With PET-OMAD-S (machine-learned potential), we obtain for face-centered cubic zirconium(110) (d_slab = 7.9 Å) a surface energy of 1.7 J/m2. In experiments on Zr (α (hcp), P63/mmc), the mean surface energy is 1.9 J/m².
With r²SCAN, we obtain for Ge1 Hf1 Pt1(101̄0) in P6̄2m, No. 189 (d_slab = 5.8 Å) a surface energy of 2.2 J/m2.
With PBEsol, we obtain for Pd3 Ti4 V1(110) in P4/mmm, No. 123 (d_slab = 6.1 Å) a surface energy of 2.1 J/m2.
With r²SCAN, we obtain for Mo1 Rh1 Ti3(001) in Cmcm, No. 63 (d_slab = 4.4 Å) a surface energy of 2.2 J/m2.
Calculations on Ce1 Ga2(112̄0) in P6/mmm, No. 191 (d_slab = 4.2 Å) with PBEsol yield a surface energy of 1.4 J/m2.
With HSE06, we obtain for F1 S2 Sn1 Sr1(100) in P4/nmm, No. 129 (d_slab = 7.8 Å) (remark: doubtful: it includes the strain energy of another functional's geometry) a surface energy of 0.3 J/m2.
Calculations on the (100) surface of Fr2TaOCl5 in I4mm (7.1 Å film) with SOGGA (remark: doubtful: it includes the strain energy of another functional's geometry) yield a surface energy of 0.1 J/m2.
With r²SCAN, we obtain for Ir4 Ni1 W5(110) in P4/mmm, No. 123 (d_slab = 5.8 Å) a surface energy of 3.6 J/m2.